{"compound": "tetragonal K5CoSeO2", "space_group": "P4/mmm, no. 123", "method": "AM05+U+SOC", "maximum local spin moment [Bohr magnetons]": 1.908, "maximum absolute local orbital moment [Bohr magnetons]": 0.010}
{"compound": "tetragonal U2OsC2", "space_group": "I4/mmm, no. 139", "system": "ε_biax = +3.6% in the (001) plane, all other strains zero", "method": "PET-OMat-S (machine-learned potential)", "remark": "without LO-TO splitting", "maximum zone-center phonon frequency (no LO-TO splitting) [cm^-1]": 586}